Al5 Co1 Mn1 (Cmcm, #63)
functional: DFT (PBEsol)
formation energy per atom: -0.34 eV per atom